First-principles data

[LDA] Lu-substituted polar orthorhombic Hf0.5Zr0.5O2 with Lu on 6.25% of cation sites and 1.56% of the O sites vacant to compensate it, film orientation (111), biaxial strain 0%, one Hf15Zr15Lu2O63 SQS, switching path: uniform, via Pbcm, oxygen through the cation planes (remark: the same calculation in r2SCAN+rVV10 missed its lab check; real films switch at far lower fields): intrinsic coercive field from the path's steepest slope (forward) = 19.0 MV/cm, intrinsic coercive field from the path's steepest slope (backward) = 17.9 MV/cm
[rev-vdW-DF2] NH3 on the (110) surface of molybdenum precovered with 1.8 CH2CHCHCH2 species per nm², surface cell area 1.12 nm² (remark: this method missed its lab check on clean surfaces; the layer has a lower arrangement that the search missed): adsorption energy (negative if bound) = -0.97 eV, change in adsorption energy from the clean surface (positive if weaker) = 0.15 eV
[PBEsol on HSE06 geometries] β-Si3N4 (P63/m), interstitial Rh, charge -2, spin 1/2, about C3h symmetry (remark: this charge is never the stable one): net spin on all the N atoms = 0.49 electrons, net spin on all the Rh atoms = 0.29 electrons, net spin on all the Si atoms = 0.22 electrons
[r²SCAN] interstitially incorporated Zn in amorphous La2Si2O7, charge state q = +1, lowest-energy site per supercell, averaged over supercells (remark: this method missed its lab check; a learned potential made the glass; charge or spin leaves the guest in some cells): distance from Zn to its nearest atom = 1.95 Å
[r²SCAN] orthorhombic Si2CN4 (Aea2, #41), scandium substituting for carbon (Sc_C) (remark: this charge state isn't settled): distance from the Sc atom to its nearest neighbour, N (charge 0) = 1.91 Å, displacement of the Sc atom from the lattice site (charge 0) = 1.57 Å, distance from the Sc atom to its nearest neighbour, N (charge -1) = 1.85 Å, displacement of the Sc atom from the lattice site (charge -1) = 1.70 Å, distance from the Sc atom to its nearest neighbour, N (charge -2) = 1.88 Å, displacement of the Sc atom from the lattice site (charge -2) = 1.64 Å
[ωB97X-D3(BJ)] the gas-phase ligand exchange PtCl2(CO)2 + In(CH3)3 → Pt(CH3)Cl(CO)2 + In(CH3)2Cl: Pt-C distance (new bond in the first product) = 2.07 Å, Pt-C Mayer bond order (new bond in the first product) = 0.87, Hirshfeld charge on the Pt in the first product = 0.30 e, In-Cl distance (new bond in the second product) = 2.36 Å, In-Cl Mayer bond order (new bond in the second product) = 0.92, Hirshfeld charge on the In in the second product = 0.62 e
[PBEsol at r2SCAN's lattice] GaP, vacancy–hydrogen defect pair (Va_P–H_i), charge 0, C2v symmetry, local vibrational mode: the 3rd highest of 3, a bend or wag of H across its bonds to Ga and Ga (remark: the cell may be too small; may depend on the cell's size and k-points): harmonic wavenumber = 650 cm-1
[r2SCAN+rVV10] amorphous SiO2 (low density), reaction Si-O + NH3 → Si-NH2 + H-O of one molecule with one Si-O bond, at one 1.63 Å bond picked for a low transition state and for a low product, with the attacked Si bonded to 4 O, and the leaving O to 2 Si at an angle of 160° to the bond, with the molecule beside it, before it reacts (remark: the glass is a bond-switching model): Bader charge of the attacked Si = 3.26 e, Bader charge of the leaving O = -1.64 e, Bader charge of the molecule's N = -1.33 e, Bader charge of the transferred H = 0.45 e
[r2SCAN+rVV10] amorphous SiC:H with a hydrogen content of 42 at.% (simulation cell Si40C44H60), reaction Si-CH3 + H2S → Si-SH + CH4 of one molecule with one Si-CH3 bond, at one 1.89 Å bond picked for a low product, with the attacked Si bonded to 4 C, and the leaving C to 3 H and 1 Si at angles of 104°, 109° and 122° to the bond, at the transition state (remark: the glass is a bond-switching model; the highest of 2 saddles): imaginary wavenumber with the rest of the glass held still = 724 cm-1, distance from the attacked Si to the leaving C = 2.32 Å, distance from the attacked Si to the molecule's S = 4.99 Å, distance from the molecule's S to the transferred H = 1.87 Å, distance from the leaving C to the transferred H = 1.29 Å
[HSE] cubic Y2O3 (Ia-3), Ca migration by the interstitial mechanism, path: the lowest for long-range travel, charge +2 (remark: not checked against measurements): lowest principal value of the saddle's elastic dipole less the ground state's orientation average (positive if it expands the crystal) = -5.3 eV, middle principal value of the saddle's elastic dipole less the ground state's orientation average (positive if it expands the crystal) = 5.0 eV, highest principal value of the saddle's elastic dipole less the ground state's orientation average (positive if it expands the crystal) = 15.9 eV
[rev-vdW-DF2] Co(PF3)3 on Co(0001) (remark: this method missed its lab check; a bond is so stretched that an adsorbate may be little more than its pieces; a ligand is bound by another atom than usual; some starts fell apart, so it may be short-lived): formation energy (against Co(s), HF(g), PH3(g) and H2(g)) = -7.27 eV
[PBEsol on r2SCAN geometries] hexagonal ZrB2 (P6/mmm, #191), platinum diffusing interstitially (remark: not checked against measurements): energy of the true interstitial above the lowest form, where it takes a host atom's site = 3.90 eV
[HSE] θ-Al2O3, molybdenum interstitial (Mo_i), lowest-energy structure on the migration pathway (remark: a rival form or path lies close; the supercell may bias an open shell's anisotropy; not checked against measurements): lowest principal value of the elastic dipole (positive if it expands the crystal) (charge +2, Fermi level at the valence band top) = -1.3 eV, middle principal value of the elastic dipole (positive if it expands the crystal) (charge +2, Fermi level at the valence band top) = 17.5 eV, highest principal value of the elastic dipole (positive if it expands the crystal) (charge +2, Fermi level at the valence band top) = 44.7 eV
[GGA-PBEsol] volume diffusion of antimony in ruthenium (remark: the same calculation in r2SCAN missed its lab check): energy of the substitutional Sb above the most stable state of Sb there = 0.00 eV, energy of the pair of substitutional Sb and a vacancy on Ru sites above the most stable state of Sb there = 2.36 eV
[PBEsol on rescaled r2SCAN geometries] TiSi2 (Cmcm), interstitial S, most stable site, S taken from S2 gas (remark: not checked against measurements): solution energy (without zero-point energy) = 3.77 eV, solution energy (with zero-point energy from r2SCAN) = 3.82 eV
[ωB97M-V//r2SCAN+rVV10] NH2 adsorbate on a bare m-WO3(001) slab, intact molecule, surface coverage 0.92 nm^-2 (remark: not checked against measurements): adsorption energy (negative if bound) = -1.26 eV
[HSE06 on r2SCAN geometries] amorphous In-Zn-O with In:Zn = 1:1, O atom (bonded to 1 In and 2 Zn at 1.93 to 2.05 Å), sample 6, generated by quenching, no defect introduced (remark: such values missed their lab check; a learned potential made the glass): quadrupole coupling C_Q of ¹⁷O = -2.22 MHz
[r²SCAN] initially bare cubic TaN(100), then modified (added F: 7.8 per nm²), recoil ejection of F from the surface, outward normal impulse on an outermost fluorine atom bound to 1 surface tantalum atom, 0.77 nm² simulation cell at 0 K: length of its F-Ta bond to the surface (before the kick) = 1.89 Å, Bader charge of the kicked F (before the kick) = -0.63 e, mean Bader charge of the Ta bonded to it (before the kick) = 2.33 e
[r²SCAN] amorphous Ga-Zn-O with Ga:Zn = 2:1, Ga atom (bonded to 4 O; 3.11 Å from the defect) at interstitial H (charge -1; as a hydroxyl; nearest metals Ga at 2.4 Å, Zn at 2.5 Å, Zn at 3.1 Å, Ga at 3.1 Å and Zn at 3.2 Å) (remark: not checked against measurements; a learned potential made the glass; it may ionize in a larger cell; metals trap two of the electrons; without the cell's charged background, about 0.2 eV higher per unit of positive charge; with the core hole its sign may differ): initial-state Ga 1s binding-energy shift (relative to its element's mean in the defect-free film) = 0.14 eV, initial-state Ga 1s binding-energy shift (relative to the same atom without the defect) = 0.07 eV
[RPBE on r2SCAN geometries] Pt at an Ta site in a-TaB2, site-averaged (remark: not checked against measurements; a learned potential made the glass; some hops differ from the host atom's; only 2 sites gave a value; sites were chosen for an easy hop of the host's atom): binding energy to a neighbouring Ta vacancy (positive if they attract) = 0.19 eV, activation energy of the vacancy hop relative to Ta's own (barrier difference less binding) = -1.76 eV
[CCSD(T)//ωB97X-D3(BJ)] gas-phase dissociative electron attachment e⁻ + LaEt2(OH) → LaEt(OH)⁻ + C2H5 (remark: not checked against measurements): thermochemical threshold energy at 0 K = 1.76 eV
[RPBE//rev-vdW-DF2] the reaction Ru(Me-amd)2(CO)2* → Ru(Me-amd)(CO)2* + Me-amd* on Al-terminated RuAl(100) precovered with 4.3 C2H5 per nm², 1.61 nm² cell, Me-amd: N,N'-dimethylacetamidinate (remark: the barrier may be too high, as the path starts above the reactants' lowest state; only an estimate, as no saddle converged): energy of the transition state relative to the gas-phase reactant = 4.31 eV
[HSE06 on r2SCAN+rVV10 geometries] a free-standing (100) film of 6 cation layers cut from polar orthorhombic (Pca21) ZrO2, polar axis c, with 1 NH3 taken up on each face per 26 Å² cell (remark: not checked against measurements; the bare film is only metastable; sensitive to the arrangement of H): change in ionisation energy from the bare film (from the bulk band edge, mean of both faces) = -1.11 eV
[r2SCAN+rVV10] antipolar Pbca phase of Hf0.5Zr0.5O2 with Ca substituted on 6.25% of the cation sites and 3.12% of the O sites vacant for charge compensation, epitaxially strained to the (001) plane of the polar phase at +2% biaxial strain, in its own lowest-energy orientation, single Hf15Zr15Ca2O62 SQS: volume per cation site = 34.14 Å³, mean in-plane stress (positive if tensile) = 5.4 GPa